Simulation summary

Pt2Ni2SiGe3 (Pm), ε_biax = +3% in the (010) plane / LAK / density of states within about 0.2 eV of the Fermi energy: 0.306 states/eV per atom
MoSeTe (P3m1) / rev-vdW-DF2 / calculated density: 7.349 g/cm^3 / avg. NN distance r_NN: 2.619 Å / lattice parameter a: 3.391 Å / lattice constant c: 6.863 Å / mean bond length between the Mo site and its 6 nearest neighbours: 2.655 Å